- CuAgKO$_{4}$ (C2/m): r²SCAN formation energy -0.53 eV/atom